Calculations on ordered Cu2MgHf0.6Ti0.4O4 [C2/m, No. 12] with HSE06 hybrid DFT yield an E_form of -2.15 eV per atom.

Calculations on ordered Mg0.25Cd0.25Zn0.5Se [I-42m, No. 121] with r2SCAN+rVV10 yield a maximum directional lattice thermal conductivity at room temperature from the Boltzmann transport equation with r2SCAN of 7.31 W m⁻¹ K⁻¹.

Calculations on the (10-1) face of Zr2CoNiGeSb [P21/m, No. 11] with r2SCAN meta-GGA yield a work function Φ of 4.42 eV.

Calculations on MgGa2HfN4 [R-3m, No. 166] with r2SCAN meta-GGA (remark: without LO-TO splitting) yield a highest phonon wavenumber at q = 0 (without LO–TO splitting) of 894 cm-1.

With r2SCAN meta-GGA, we obtain for SrY5P2S4 [P63/mmc] a shear elastic modulus of 54 GPa and an E of 134 GPa.

With HSE06 hybrid DFT, we obtain for CsTl4Al5HfGe4O20 [P-4, No. 81] a calculated energy band gap of 4.76 eV.

Calculations on NiTeSe [Pnma, No. 62] (start: r²SCAN) with G0W0@r2SCAN yield a G0W0 quasiparticle lifetime of electrons 2 eV above the Fermi level of 3.9 fs, an electron inelastic mean free path λ at 2 eV in the G0W0 approximation of 1.4 nm, a G0W0 hole lifetime at 2 eV of 5.6 fs, a hole IMFP at 2 eV (G0W0) of 0.8 nm and an electron inelastic mean free path λ at 5 eV in the G0W0 approximation of 2.3 nm.

With r2SCAN meta-GGA, we obtain for the (211) face of CoAsTe [P213, No. 198] (non-spin-polarized) (remark: may be polar) a surface energy γ of 1.04 J m-2.

With r2SCAN meta-GGA, we obtain for ScRu3B [Pm-3m, No. 221] an E_form of -0.33 eV per atom.

Calculations on Pb5Bi4Ge2Te13 [P-1, No. 2] with r2SCAN+rVV10 yield a net magnetization of 0.00 Bohr magnetons per atom.

With r2SCAN meta-GGA, we obtain for the (101) surface of CaCu4Si3 [P4/mmm] a surface energy γ of 1.13 J m-2.

Calculations on ZrNb2V2O6 [Cmcm, No. 63] with r2SCAN+U yield a largest site-resolved magnetic moment of 2.21 μB, a magnetisation μ0M of 0.00 T and an energy gain of the FM state over the most stable alternative spin configuration of -155.8 meV per magnetic atom.

With r2SCAN, from the optical spectrum, we obtain for ZnSc8Hf6N15 [C2/m] a Drude plasma frequency of 4.73 eV.

Calculations on Li2NbN2 [P-3m1, No. 164] with r2SCAN+D4 yield a calculated energy band gap of 0.00 eV.

Calculations on FeBeGe [I4mm, No. 107] with r2SCAN meta-GGA yield a net magnetization of 0.00 Bohr magnetons per atom.

With strained cells' stresses (r2SCAN), we obtain for Na2AuP [C2/c, No. 15] a P-wave modulus (AMSET input) of 48 GPa.

With r2SCAN meta-GGA, we obtain for ordered Ga0.25Al0.75N [Pm, No. 6] a volume of 10.7 A^3/atom.

With the bands' velocities (r2SCAN, with PBEsol's spin-orbit correction), we obtain for HfTaN [P4/nmm] a plasma frequency (r2SCAN, with any SOC correction) of 4.80 eV.

With r2SCAN+D4 with the gap of HSE06, with independent particles, we obtain for Li4Cu2Te2Se [P-3m1, No. 164] an extinction coefficient k of the film at 248 nm of 1.43 and a n_film(248 nm) of 2.76.

With r2SCAN meta-GGA, we obtain for TaO2 [Fm-3m, No. 225] an E_form of -2.60 eV per atom.

With r2SCAN meta-GGA, we obtain for the (310) face of Ba3Ru4O12 [Im-3m, No. 229] a surface energy γ of 0.92 J m-2.

With derived from AMSET without the carriers' screening of phonons (r2SCAN's bands fitted to HSE06's, with spin-orbit coupling), and from the phonons' Boltzmann equation (r2SCAN+rVV10), we obtain for PbSnS2 [P21/c, No. 14] (temperature: 300) a maximum n-type thermoelectric figure of merit at 600 K (κL scaled from 300 K) of 0.67.

Calculations on MgBeS2 [I-42d, No. 122] with r2SCAN meta-GGA yield a compression modulus of 76 GPa.

With r2SCAN meta-GGA, we obtain for pyrite-type MgSe2 (temperature: 300) a maximum directional lattice thermal conductivity at room temperature from the Boltzmann transport equation with r2SCAN of 6.36 W m⁻¹ K⁻¹, a direction-averaged phonon thermal conductivity of the isotopically pure crystal at room temperature from the Boltzmann transport equation with r2SCAN of 6.78 W m⁻¹ K⁻¹, a proportion of heat-carrying phonon scattering due to four-phonon interactions in an r2SCAN BTE calculation at room temperature of 8.9 %, a phonon mean free path at 50% cumulative lattice thermal conductivity at room temperature (BTE, r2SCAN) of 37.9 nm, a κph,a (300 K, r2SCAN BTE) of 6.36 W m⁻¹ K⁻¹ and a κph(300 K) parallel to b from the Peierls–Boltzmann equation at the r²SCAN level of 6.36 W m⁻¹ K⁻¹.

Calculations on ZrSnO4 [P2/c, No. 13] with r2SCAN meta-GGA yield a volume of 12.2 A^3/atom.

Calculations on NbW3C3N [Pmm2] with r2SCAN meta-GGA yield a shear elastic modulus of 277 GPa and an E of 670 GPa.

Calculations on InGePS [P63mc, No. 186] with r2SCAN+rVV10 yield a shear elastic modulus of 22 GPa and an E of 53 GPa.

Calculations on CsSnBi [Cmc21] with r2SCAN meta-GGA yield a compression modulus of 10 GPa.

Calculations on Ba3CaMg5Bi6 [P31m] (wavelength: 980, thickness: 1000, diameter: 20, bias: 1, gap: G0W0, bands: hse06) with AMSET (on HSE06's bands) yield an electron drift mobility in the photodiode of 1335.8 cm² V⁻¹ s⁻¹ and a hole mobility in the photodiode of 81.4 cm² V⁻¹ s⁻¹.

With r2SCAN+U, we obtain for VO [Pmmn, No. 59] (temperature: 300) a four-phonon scattering fraction for heat-carrying modes at room temperature from the Boltzmann transport equation with r2SCAN+U of 6.0 % and a phonon mean free path at 50% cumulative lattice thermal conductivity at room temperature (BTE, r2SCAN+U) of 70.2 nm.

With r2SCAN meta-GGA, we obtain for Sc4AsSe3 [I4/mmm, No. 139] a net magnetization of 0.00 Bohr magnetons per atom.

Calculations on Li2MgZnTi12N16 [P4/mmm] with r2SCAN meta-GGA yield a compression modulus of 270 GPa.